Computed values

compound	space group	expt.	method	result
RhLi2O3	C2/m, #12	-	DFT (r2SCAN)	calculated density 5.15 g/cc; E_compound − E_competing phases -11 meV per atom; atomization energy per atom 4.44 eV/atom; density of states at the Fermi energy 0.35 per eV per atom
K2PtI6	P4/mnc	K2PtI6 (Fm-3m): density = 4.963 g/cm³ (298 K)	DFT (r2SCAN)	calculated density 4.90 g/cc; E_compound − E_competing phases -28 meV per atom; atomization energy per atom 2.55 eV/atom
Ni2MnTa6	I4/mcm, #140	-	DFT (r2SCAN)	calculated density 14.80 g/cc; E_compound − E_competing phases 59 meV per atom; atomization energy per atom 6.84 eV/atom; density of states at the Fermi energy 0.84 per eV per atom
AuCs2F5	P4/mmm, #123	-	r2SCAN+rVV10	calculated density 5.28 g/cc; E_compound − E_competing phases 53 meV per atom; atomization energy per atom 3.40 eV/atom
HfAuGa	F-43m	-	DFT-PBE	calculated density 11.97 g/cc; E_compound − E_competing phases 28 meV per atom; atomization energy per atom 4.51 eV/atom
VF3	C2/c	VF3 (R-3c): density = 3.3628 g/cm³ (powder, 292 K, printed as specific gravity), cohesive energy = 5.09 eV per atom (heats of formation)	DFT (r2SCAN)	calculated density 3.09 g/cc; atomization energy per atom 5.07 eV/atom
CoS2O7	C2	-	r2SCAN+U	calculated density 2.95 g/cc; E_compound − E_competing phases 23 meV per atom
Si6C8N3F15	P3, #143	-	r2SCAN+rVV10	calculated density 2.48 g/cc; E_compound − E_competing phases 46 meV per atom; atomization energy per atom 5.87 eV/atom
In6Rh	Pmn2_1, #31	-	DFT-PBEsol	calculated density 7.93 g/cc; density of states at the Fermi energy 0.38 per eV per atom
Cs2BiOF3	Pmc21	-	DFT (r2SCAN)	calculated density 5.60 g/cc; E_compound − E_competing phases 79 meV per atom; atomization energy per atom 3.70 eV/atom
PbK2Cl6	Fm-3m, #225	-	r2SCAN+rVV10	calculated density 3.29 g/cc; E_compound − E_competing phases 15 meV per atom; atomization energy per atom 3.01 eV/atom
BaCu2O4	Cmmm	-	DFT (r2SCAN)	calculated density 4.98 g/cc; atomization energy per atom 4.47 eV/atom
HgCuO2	P2_1/c, #14	-	DFT (r2SCAN)	calculated density 9.42 g/cc; E_compound − E_competing phases 42 meV per atom; atomization energy per atom 3.05 eV/atom
Ti2MnCo2Sb3	P31	-	DFT (r2SCAN)	calculated density 7.13 g/cc; atomization energy per atom 4.11 eV/atom; density of states at the Fermi energy 0.376 per eV per atom
Mn2KF7	Cmce, #64	-	r2SCAN+U	calculated density 3.75 g/cc; E_compound − E_competing phases 90 meV per atom
La4AsTe3	P6_3/mmc, #194	-	DFT (r2SCAN)	calculated density 6.33 g/cc; E_compound − E_competing phases 21 meV per atom; atomization energy per atom 5.02 eV/atom; density of states at the Fermi energy 0.47 per eV per atom